crystal	symmetry	system	expt.	theory	remark	γ_surf [J m-2]
(011)-oriented monoclinic KTeO₃F surface	P2₁/c	-	-	r2SCAN+rVV10	perhaps lowered by a distortion	0.3
(105)-oriented tetragonal TlCu₂Se₂ surface	I4/mmm	-	-	r2SCAN	-	0.3
(0001)-oriented trigonal Pd₅ZnAl₅ surface	P3m1	-	-	r2SCAN	-	1.4
(001)-oriented orthorhombic YZrRh₂ surface	Amm2	-	-	r2SCAN	-	1.2
(01-18)-oriented rhombohedral CaAl₃ surface	R-3m	-	-	r2SCAN	-	0.9
(211)-oriented cubic Ba₂HfZrO₆ surface	Fm-3m	-	-	r2SCAN	-	1.5
(0001)-oriented trigonal Mn₂Rh₃Bi surface	P-3m1	-	-	r2SCAN	-	1.3
Ni12P5	I4/m	(112) surface, no spin	-	r2SCAN	-	1.5
(331)-oriented zinc-blende SiC surface	-	-	SiC (hexagonal, P63mc): mean surface energy = 3 J/m²	r2SCAN	may be polar	3.7
LaPdGa6	P4/mmm	(102) surface	-	r2SCAN	-	1.0
(100)-oriented ramsdellite-type TiO₂ surface	-	-	TiO2 (rutile, P42/mnm): mean surface energy = 2.2 J/m² (anhydrous surface)	r2SCAN	-	0.7
Ni6RuZn	P-6m2	(30-31) surface	-	r2SCAN	-	2.2